First-principles data

| compound | space group | case | method | remark | calculated bandgap energy [eV] | observed |
|---|---|---|---|---|---|---|
| TiTa2Mo | Immm | (010) surface, 6.9 Å film | HSE06 hybrid DFT | - | 0.0 | - |
| GaNbO4 (gallium niobate) | P2/c | - | TM | - | 3.3 | - |
| BaPbSrCaTe4 | P2/m | - | r²SCANh | - | 2.7 | - |
| HgZn4S3Te2 (010) | Cm | 4.1 Å slab | DFT (PBEsol) | - | 2.3 | - |
| Ta2NiGe | P21/m | (010) surface, 5.4 Å film | HSE06 hybrid DFT | - | 0.2 | - |
| PtGaSi (100) | P4/nmm | 10.2 Å slab | HSE06 hybrid DFT | - | 0.0 | - |
| Sc4Ru3Fe (100) | I4/mmm | 11.2 Å slab | HSE06 hybrid DFT | - | 0.0 | - |
| Pd6Ag5Bi (010) | Cmmm | 18.7 Å slab | HSE06 hybrid DFT | - | 0.0 | - |
| CaI2 (calcium iodide) | R-3m | 2D form, 1 ML | HSEsol | - | 5.0 | bulk CaI2 (P-3m1): band gap 6.0 eV |
| FePt | C2/m | (100) surface, 4.3 Å film | r2SCAN meta-GGA | - | 0.0 | bulk FePt (P4/mmm): band gap 0 eV (metallic, no gap) |
| Y4ScSe4 (110) | I4/m | 12.3 Å slab | HSE06 hybrid DFT | - | 0.0 | - |
| Y2ScN3 (11-20) | P-3m1 | 8.4 Å slab | HSEsol | - | 1.0 | - |
| Mg2Cd4S4TeSe | Cm | - | r2SCAN meta-GGA | - | 1.8 | - |
| Cs2SCl4Br2 | I4/mmm | - | WC | - | 2.1 | - |
| Ca2AlF8 | C2/m | (100) surface, 8.8 Å film | HSE06 hybrid DFT | - | 0.0 | - |
| NbV4Fe5 (110) | P4/mmm | 5.9 Å slab | WC | doubtful | 0.0 | - |
| Nb6Mo5Ge | Immm | (001) surface, 20.3 Å film | HSE06 hybrid DFT | - | 0.0 | - |
| LaZn2As2 | P-3m1 | (11-20) surface, 8.5 Å film | HSE06 hybrid DFT | - | 0.0 | - |
| WPt2 (001) | Cmcm | 9.0 Å slab | r2SCAN meta-GGA | - | 0.0 | - |
| YZr2Ga (001) | Cmcm | 8.3 Å slab | HSE06 hybrid DFT | - | 0.0 | - |
| PdTl2Br2Cl4 (100) | I4/mmm | 10.4 Å slab | SG4 | - | 0.8 | - |
| Al2CS | I-42d | - | HISS | - | 3.0 | - |
| BaSr2Ga2Si2 (100) | Immm | 10.4 Å slab | HSE06 hybrid DFT | - | 0.0 | - |
| TaPd2Zn | P4/mmm | - | DFT-LDA | - | 0.0 | - |